Computed values

Within r²SCAN, N-for-Si substitution near the SiO₂/Si(001) interface (2.9 Å into the Si from interface 2, at a site bonded to 4 Si) (remark: one site in one model; the same calculation in HSE06 missed its lab check) is found to have an effective Hubbard correlation energy U of the defect at charge 0 of 0.72 eV.
Within r2SCAN-D4//ωB97X-D3(BJ), gaseous Cr(CO)4(NMe3) (name: tetracarbonyl(trimethylamine)chromium) (remark: not checked against measurements; the double hybrid and the other functionals disagree) is found to have an ionization energy without geometry relaxation of 7.41 eV.
Within ωB97X-D3(BJ), the reactant complex of the gas-phase reaction Ru(C2H5)Cp(CO)2 + C6H5OH → Ru(OC6H5)Cp(CO)2 + C2H6 (singlet; second reactant: a molecular model of a phenolic hydroxyl; surface modeled: an oxidised carbon mask, or a resist) is found to have a Ru–C distance (bond broken in the reaction) of 2.13 Å, a Mayer bond index of the Ru-C bond that the reaction cleaves of 0.89, a H–O distance (bond broken in the reaction) of 0.97 Å, a Mayer bond index of the H-O bond that the reaction cleaves of 0.95, a r_Ru–O (bond formed during the reaction) of 4.70 Å and a MBO(Ru–O) for the bond formed during the reaction of 0.00.
Within r2SCAN+rVV10, wurtzite Al₀.₆₇Sc₀.₃₃N co-doped with Ca (4.17% of cation sites) and Ti (4.17% of cation sites) (0 GPa, one Al₂₈Sc₁₆Ti₂Ca₂N₄₈ quasirandom supercell, spatially uniform +P to −P switching through P6_3/mmc) (remark: this method missed its lab check; probably an upper bound; real films switch at far lower fields) is found to have an intrinsic coercive field for forward switching, from the steepest slope of the energy path of 10.4 MV/cm and a theoretical intrinsic coercivity from the steepest slope of the polarization-reversal path, backward of 9.5 MV/cm.
CH3 adsorbed on Si-terminated PtSi(011) (axes b < a < c) precovered with 4.4 PF3 per nm² (1.58 nm² cell) was studied in rev-vdW-DF2 (remark: the layer rearranges into a lower form than its reference; an adsorbed state may be short-lived; the search may have missed a lower arrangement of the layer), where its Bader charge on the adsorbate (net) equals -0.59 e, its change in surface work function after adsorption equals -0.13 eV and its highest harmonic vibrational frequency of the adsorbate equals 3068 cm⁻¹.
the reaction Rh(Cp)* → Rh(cyclo[CCHCHCHCH])* + H* on Al/Rh-terminated RhAl(110) precovered with 2.0 Al(CH3) per nm² (1.01 nm² cell) was studied in harmonic transition-state theory on r2SCAN+rVV10//rev-vdW-DF2 (remark: the same calculation in rev-vdW-DF2 missed its lab check on clean surfaces' barriers), where its 200 °C forward rate constant, log10(k/s⁻¹) equals 2.2, its 300 °C forward rate constant, log10(k/s⁻¹) equals 4.1 and its 400 °C forward rate constant, log10(k/s⁻¹) equals 5.4.
Within r2SCAN ΔSCF on r2SCAN+rVV10 geometries, a C atom (in C8H26N4Zr; bonded to 3 H and N; one of 8 alike) of reacted Zr(NMe2)4 (turned into C8H26N4Zr (with H2 from the slab, on O)) on hydroxylated anatase TiO2(001), with 4.7 terminal OH per nm² (coverage 0.78 per nm²) (remark: its lab check passed, but had no case like this; the real surface's full reconstruction is left out; other products may be lower) is found to have a C 1s binding energy (referenced to the vacuum level of the adsorbate-free surface, calibrated to one measured line) of 291.20 eV.
Within r²SCAN, boron arsenide (space group F-43m, No. 216) (fully relaxed (111)[1-10] shear deformation) is found to have a lowest Christoffel eigenvalue ρv² over all propagation directions at 28% shear strain of 11.5 GPa.
Within harmonic transition-state theory on RPBE//rev-vdW-DF2, the reaction Ru(C2H5)Cp(CO)2* → Ru(C2H5)(CO)2* + (Cp)* on Ru(0001) precovered with 10.1 O per nm² (1.59 nm² cell) (remark: a lower path may have been missed; DFT didn't follow the whole path; may be too fast, as any rise to the separated fragments isn't counted; the reactant is unbound in this method, so this means little) is found to have a 200 °C forward rate constant, log10(k/s⁻¹) of 9.4, a 300 °C forward rate constant, log10(k/s⁻¹) of 10.5 and a 400 °C forward rate constant, log10(k/s⁻¹) of 11.2.
Within r²SCAN, V at the Σ11 (113)[1-10] symmetric tilt grain boundary in fcc Cu (substituting for Cu 1.2 Å from the boundary plane, one solute atom per 0.85 nm²) (remark: this method missed its lab check) is found to have an impurity segregation energy with respect to the substitutional position in bulk Cu (negative = attractive) of 0.00 eV.
Within HISS, a near-interfacial V_O center in the SiO₂ (amorphous)/β-Ga₂O₃(-201) stack (1.7 Å into the β-Ga2O3 from interface 1, at a site bonded to 3 Ga, Fermi level at the VBM of β-Ga2O3, against O2 molecules) (remark: one site in one model; a nearby site is lower; a lower state of another sort isn't counted; not converged with the cell's size; not checked against measurements) is found to have a ΔE_f, charge state +2 of -3.00 eV.
An O atom (bonded to 3 In and 1 Zn; 2.96 Å from the defect) at an O vacancy (charge +2; the missing O was bonded to 3 In and 1 Zn; nearest metals Zn at 1.3 Å, In at 2.3 Å, In at 2.4 Å, In at 2.9 Å and Zn at 3.2 Å) in amorphous In-Zn mixed oxide with a molar In-to-Zn ratio of 5:1 was studied in r²SCAN (remark: not checked against measurements; a learned potential made the glass; includes a lasting rearrangement of the glass; without the cell's charged background, about 0.2 eV higher per unit of positive charge; with the core hole its sign may differ), where its initial-state O 1s core-level binding energy shift relative to the O average in the defect-free film equals 0.33 eV and its defect-induced initial-state shift in the O 1s binding energy of the same atom equals 0.21 eV.